crystal	case	functional	remark	C 1s core-level binding energy (CLBE, from the surface's pre-adsorption vacuum level, aligned to one measured peak) [eV]
a-HfO2 functionalized with OH at 6.7 groups/nm²	C atom (in C6H16HfN2; bonded to 3 H and C; one of 2 alike) of the adsorbed product of the step O-H* + O-Hf(NEtMe)3* → (O)2Hf(NEtMe)2* + HNEtMe (earlier: Hf(NEtMe)4 binds at O-H and loses NEtMe as HNEtMe), adsorption density 0.84 nm⁻²	HSE06 ΔSCF on r2SCAN+rVV10 geometries	its lab check passed, but had no case like this; one small patch, and a learned potential made the glass; the product may have lower forms	289.28